PBEsol on r²SCAN geometries gives an Nb atom dissolved interstitially in amorphous W39Si23N38 (relaxed from the largest voids, site-averaged) (remark: the same calculation in r2SCAN missed its lab check; a learned potential made the glass; the glass settled further at some sites; other atoms move most in some hops; an estimate, as the glass settled further at some sites; single hops understate the barrier to diffusion) a solution energy at the easiest hop's saddle (against bulk Nb) of 0.66 eV. harmonic transition-state theory on r²SCAN+rVV10//rev-vdW-DF2 predicts that the reaction MoCp(NO)* → Mo(NO)* + (Cp)* on Mo(111) (remark: the same calculation in rev-vdW-DF2 missed its lab check on barriers) has a log10 of the forward rate constant in s⁻¹ (200 °C) of 7.3, a log10 of the forward rate constant in s⁻¹ (300 °C) of 8.2 and a log10 of the forward rate constant in s⁻¹ (400 °C) of 8.9. r²SCAN+rVV10 gives the band of the torsion of OH bonded to Ga (5 modes per cell) on GaN(10-10), with one OH on each top Ga and one H on each top N (1.0 nm² cell) a harmonic wavenumber of the band's lowest mode of 486 cm-1 and a harmonic wavenumber of the band's highest mode of 502 cm-1. ωB97M-V with measured sublimation enthalpies gives the reaction Ir(C2H4)2(acac)(g) + 9/4 CH3OH(g) → Ir(s) + 2 CH2CO(g) + 9/4 CO(g) + 5 CH4(g) (acac: acetylacetonate) (remark: this method missed its lab check) a reaction enthalpy at 298 K of -0.39 eV.